Simulation summary

PBEsol ΔSCF on r²SCAN+rVV10 geometries gives a surface Ni atom (bonded to 4 Si, and to Cl of the adsorbate; 0.2 Å above the adsorbate-free surface's top heavy atom) beside reacted WCl6 (split into Cl4W (on Ni and Si) and 2 × Cl (on Si)) on bare NiSi(010), in the setting Pnma, whose b is the shortest axis (coverage 0.89 per nm²) (remark: its lab check passed, but had no case like this; the thin slab distorts; the surface is metastable, as it has a lower form; its calibration, in a metal, may not carry over; other products may be lower) a core-level Ni 2p3/2 binding energy (from the Fermi level, calibrated to one measured line) of 852.87 eV.

r²SCAN ΔSCF on r²SCAN+rVV10 geometries gives a surface Ni atom (bonded to 6 Al and 4 Ni, and to Si of the adsorbate; 0.1 Å below the adsorbate-free surface's top heavy atom) beside reacted SiH(NMe2)3 (split into C6H18N3Si (on Al and Ni) and H (on Ni)) on bare NiAl(110) (coverage 1.08 per nm²) (remark: its lab check passed, but had no case like this; other products may be lower) a core-level Ni 2p3/2 binding energy (from the Fermi level, calibrated to one measured line) of 853.40 eV, a core-level Ni 2p3/2 binding-energy shift (relative to the substrate's own line) of 0.52 eV, an initial-state part of the Ni 2p3/2 shift (relative to the substrate's own line) of 0.47 eV and a final-state (screening) part of the Ni 2p3/2 shift (relative to the substrate's own line) of 0.05 eV.